First-principles data

Calculations on hexagonal close-packed Pb (initial structure: hcp) with DFT-HSE06 (remark: doubtful: it includes the strain energy of another functional's geometry) yield an energy relative to the fcc structure of 22.19 meV/atom.
With DFT-PBEsol, we obtain for hcp Au (remark: doubtful) an energy relative to the fcc structure of 3.17 meV/atom.
With RPA@r2SCAN, we obtain for 4H-Cu in P63/mmc an energy relative to the fcc structure of -10.48 meV/atom.
With DFT (LDA), we obtain for Pt in No. 139 (remark: doubtful: it includes the strain energy of another functional's geometry) an energy relative to the fcc structure of 12.35 meV/atom.
With GFN1-xTB (tight binding), we obtain for Pd in No. 166 an energy relative to the fcc structure of 14.04 meV/atom.
With HSEsol, we obtain for Al in Im-3m (remark: doubtful: it includes the strain energy of another functional's geometry) an energy relative to the fcc structure of 109.7 meV/atom.